First-principles data

## ScSeS (P-1)
r2SCAN+rVV10 results
mass density: 4.09 g/cc
ΔE vs. competing phases: 54 meV atom⁻¹
cohesive energy per atom: 5.04 eV per atom

## KAg3Te2 (C2/m)
r2SCAN+rVV10 results
mass density: 6.32 g/cc
ΔE vs. competing phases: -4 meV atom⁻¹
cohesive energy per atom: 3.01 eV per atom

## FeCoGe4 (P4/nmm)
DFT-r2SCAN results
V/N: 15.8 A^3/atom

## Nb2BN (Cmcm)
DFT-r2SCAN results
V/N: 11.0 A^3/atom

## ordered ZnSe0.25S0.75 (R3m)
DD-r2SCANH with spin-orbit coupling results
excess of the smallest direct bandgap over the fundamental bandgap at the DD-r2SCANH level: 0.00 eV

## CsCdP (P4/nmm)
DFT-HSE06 results
calculated E_g: 1.06 eV

## Pt4Te3I4 (P-1)
r2SCAN+rVV10 results
bulk modulus: 22 GPa

## Ag3Sn2Si3P6 (I-43m)
r2SCAN+rVV10 results
modulus of elasticity in shear: 40 GPa
tensile modulus: 103 GPa

## Hg3TeI4 (I-4m2)
r2SCAN+rVV10 results
V/N: 39.4 A^3/atom

## CaLaNiFeO6 (Pc)
DFT-r2SCAN results
mass density: 5.90 g/cc
ΔE vs. competing phases: -6 meV atom⁻¹
cohesive energy per atom: 5.63 eV per atom

## CuCd4Zn3Sn8Sb16 (I-4)
r2SCAN+rVV10 results
mass density: 5.78 g/cc
ΔE vs. competing phases: 16 meV atom⁻¹
cohesive energy per atom: 2.76 eV per atom
DOS at the Fermi level: 0.17 per eV per atom

## Li2Zr6BCl15 (I4/mmm)
r2SCAN+rVV10 results
modulus of elasticity in shear: 26 GPa
tensile modulus: 63 GPa

## Hf3MnFe8 (P3m1), (10-11) surface
DFT-r2SCAN results
specific surface energy: 2.56 J m⁻²

## stannite CuZn2GaSe4 (I-42m)
HSE06 with spin-orbit coupling where it matters, averaged at 300 K, over all directions results
average hole effective mass (HSE06): 0.68 m_e

## V2Mn3Ga (P-3m1), (11-20) surface
DFT-r2SCAN results
remark: on (11−20), next to Mn and V
r²SCAN co-adsorption energy of adjacent H2O fragments: -1.71 eV

## Li4CoSbO6 (C2), (1 0 -1)-oriented surface
r2SCAN+U results
energy change upon H2O adsorption on a metal or metalloid ion: -0.61 eV
energy change upon NH3 adsorption on a metal or metalloid ion: -0.81 eV
E_ads(H2O) − E_ads(NH3) on a metal or metalloid ion: 0.20 eV

## bcc Li, (1 1 1)-oriented surface
DFT-r2SCAN results
WF: 2.78 eV
experiment: Li (bcc, Im-3m): work function = 2.9 eV (polycrystal, field emission)

## LuY15Ge16O56 (R-3m)
DFT-r2SCAN results
E_form: -2.85 eV per atom

## Fe2GeSi (P4/mmm)
DFT-r2SCAN results
bulk modulus: 236 GPa

## LaN2 (C2/c)
DFT-r2SCAN results
mass density: 6.31 g/cc
ΔE vs. competing phases: -21 meV atom⁻¹
cohesive energy per atom: 5.55 eV per atom
DOS at the Fermi level: 0.50 per eV per atom

## beta-AgGaO2
DFT-r2SCAN results
mass density: 6.39 g/cc
ΔE vs. competing phases: 89 meV atom⁻¹
cohesive energy per atom: 4.18 eV per atom

## BaMgSbF (P4/nmm)
DFT-HSE06 results
calculated direct gap E_g^dir: 1.75 eV

## Zr3N2 (R-3m), (0001) surface
DFT-r2SCAN results
molecular H2O adsorption energy (DFT, r2SCAN): -0.91 eV

## Ag3GeO4 (C2), (111) surface
DFT-r2SCAN results
specific surface energy: 0.51 J m⁻²